Simulation summary

crystal, case, theory, remark, standard deviation of the initial-state In 1s core-level shift across atoms [eV], minimum initial-state ΔBE(In 1s) referenced to the average BE [eV], "maximum ΔEB(In 1s) (initial-state, relative to the atoms' mean) [eV]"
a-InGaZnO (In:Ga:Zn = 3:2:1), "36 In atoms, defect-free, quenched sample 7", r2SCAN, not checked against measurements; a learned potential made the glass, 0.31, -0.82, 0.49